Simulation summary

crystal; system; functional; remark; surface stress along the cell's 5.26 Å edge (positive if tensile) [N/m]; surface stress perpendicular to the cell's 5.26 Å edge (positive if tensile) [N/m]; magnitude of the shear surface stress along the cell's 5.26 Å edge [N/m]
freestanding ZrO2 membrane with (001) faces and 6 cation layers, derived from the antipolar orthorhombic Pbca polymorph; indexed on a 10.1 × 5.3 × 5.1 Å cell, with 5 H2O taken up on each face per 53 Å² cell; r2SCAN+rVV10; not checked against measurements; -1.49; -0.69; 0.37